HSE06 hybrid DFT run on wurtzite GaN, Zn–Mn defect pair (Zn_Ga–Mn_Ga), charge 0, spin 3/2, about Cs symmetry, nucleus: Ga with 4 N at 1.91 to 2.00 Å, 3.2 Å from the atom with the most spin, mean of 2 alike finished: quadrupole coupling eQVzz/h of ⁶⁹Ga = 17.0 MHz, field-gradient asymmetry η = 0.79, net spin on the atom (in its Voronoi cell) = 0.010 electrons, net s spin on the atom (in its PAW sphere) = 0.004 electrons, net p spin on the atom (in its PAW sphere) = 0.007 electrons
HSE06 hybrid DFT run on β-Ga2O3 (C2/m), Bi replacing Ga (Bi_Ga), charge +1, spin 1/2, on the Ga site with 6 O at a mean 2.00 Å, about Cs symmetry, nucleus: Ga with 6 O at 1.91 to 2.12 Å, 3.16 Å from the atom with the most spin, mean of 2 alike finished: quadrupole coupling eQVzz/h of ⁶⁹Ga = 4.60 MHz, field-gradient asymmetry η = 0.63, net spin on the atom (in its Voronoi cell) = -0.001 electrons, net s spin on the atom (in its PAW sphere) = -0.001 electrons, net p spin on the atom (in its PAW sphere) = -0.001 electrons, net d spin on the atom (in its PAW sphere) = 0.001 electrons